First-principles data

Calculations on SrMn15TeS15 (Cm, no. 8) with HSE06 yield a formation energy per atom of -1.2 eV per atom.
Calculations on Bi3Ti3O11 (Pn-3, no. 201) with r²SCAN yield a formation energy per atom of -2.3 eV per atom.
With r²SCAN, we obtain for ScMnP (Pnma) a formation energy per atom of -1.1 eV per atom.
With r²SCAN+rVV10, we obtain for Cd14TiSe16 (P-42_1m, no. 113) a formation energy per atom of -0.8 eV per atom.
With r²SCAN0, we obtain for Ca15CuO16 (Immm) a formation energy per atom of -3.0 eV per atom.
Calculations on Na7Li (P4/mmm) with r²SCAN yield a formation energy per atom of 0.0 eV per atom.
With HSE06, we obtain for Mg2ZnTe3O12 (P2/c, no. 13) a formation energy per atom of -1.4 eV per atom.
Calculations on BiVO5 (C2/c, no. 15) with r²SCAN+U yield a formation energy per atom of -1.6 eV per atom.
Calculations on Li3Mg6TiTaO12 (F222, no. 22) with r²SCAN yield a formation energy per atom of -2.9 eV per atom.
Calculations on SrNbO3F (Pna2_1, no. 33) with r²SCAN yield a formation energy per atom of -3.3 eV per atom.
Calculations on Y3SiTe2 (C2/m, no. 12) with r²SCAN yield a formation energy per atom of -1.4 eV per atom.
Calculations on Cu2ZnSe2 (P-4m2, no. 115) with r²SCAN yield a formation energy per atom of -0.3 eV per atom.